formula	symmetry	functional	modulus of rigidity [GPa]	E-modulus [GPa]
Y-Fe-Al compound YFe2Al	#51	r²SCAN	55	137